compound	symmetry	system	method	remark	computed energy gap [eV]	observed
ordered In0.5Al0.5Ag3	P4/mmm	-	PBEsol	-	0.00	-
GaB4As3PSb	P1	+2% biaxial strain parallel to (100), zero out-of-plane strain	HSE06	-	1.52	-
RuPt2NiAl4	Cmmm	+2% (010) biaxial strain	MS2	-	0.00	-
WO3	P4/nmm	-	HSE06	-	1.72	WO3 (P21/c): band gap = 2.8 eV (n-type)
Pb7Bi3O2	I4/mmm	-	HSE03	-	0.00	-
MgIr2O6	P-42_1m	-	LDA	-	0.00	-
In2BAl2P5	I-4m2	-	GW (G0W0@r2SCAN)	-	1.51	-
GdAlH6	R-3m	on the lattice of PrAlH6	WC	-	1.39	-
K2CdSn	Cmcm	-	LDA	-	0.00	-
ordered Sn0.5Si0.5P	I-42d	at the lattice parameters of ZnSiP2	TASK	-	0.00	-
Nb5CN4	R-3m	at 20 GPa	PBEsol	-	0.00	-
HfNbPtS6	P3m1	-4.5% biaxial strain in the (0001) plane	HSE06+D3(BJ)	-	0.00	-
GeBi2Sb2Te7	P-3m1	uniaxial strain ∥ [11-20]: -1.5%	HSE06@PBE	-	0.48	-
ordered Cd0.8Zn0.2S	I-4m2	-2.4% (001) biaxial strain	BEEF-vdW	-	1.17	-
MgZnIn4Se8	R3m	-	HSE06	-	0.77	-
Ta4Ru	I4/m	-	mBEEF	-	0.00	-
TaCu2Al	P6_3/mmc	-	HSE03	-	0.00	-
TiPtO4	P-421m	-	r²SCAN	-	1.27	-
MoVS3Se	Pm	-	r²SCAN	-	0.00	-
MgAl2SnO6	P-3m1	-	rev-vdW-DF2	-	0.00	-
ordered HgSe0.5Te0.5	I-42m	-	LDA	-	0.00	-
Cd2Hg2Se3Te	P3m1	-	HSE06	-	0.20	-
Sr4Hf3O10	I4/mmm	under 10 GPa	HSE06	-	5.32	-
Mn2FeAs	F-43m	+3% (110) biaxial strain	PBEsol	doubtful	0.00	-